With PBEsol ΔSCF on r²SCAN+rVV10 geometries, we obtain for a C atom (bonded to 2 H, O and C; one of 4 alike) of intact adsorbed Si(OEt)4 on clean RuAl(110) slab (adsorbed at an areal density of 1.00/nm²) (remark: not checked against measurements; at best metastable, as a reacted form is lower) a core-level C 1s binding-energy shift (relative to C bonded to 2 H, O and C in gaseous Si(OEt)4, after adding the adsorbate-free surface's work function) of -1.12 eV.
With r²SCAN ΔSCF on r²SCAN+rVV10 geometries, we obtain for a C atom (in C9H23Al2O2; bonded to 3 H and C; one of 4 alike) of the adsorbed product of the step O-SiMe3* + [AlMe2(OiPr)]2 → O-Al2Me3(OiPr)2* + SiMe4 (earlier: SiMe3(NMe2) binds at O-H and loses NMe2 as HNMe2) on α-cristobalite SiO$_{2}$(101) surface with 4.9 single silanol groups per nm² (adsorbed at an areal density of 0.61/nm²) (remark: not checked against measurements; the product may have lower forms) a core-level C 1s binding-energy shift (relative to C bonded to 3 H and C in gaseous [AlMe2(OiPr)]2) of -0.31 eV, an initial-state part of the C 1s shift (relative to C bonded to 3 H and C in gaseous [AlMe2(OiPr)]2) of 0.27 eV and a final-state (screening) part of the C 1s shift (relative to C bonded to 3 H and C in gaseous [AlMe2(OiPr)]2) of -0.58 eV.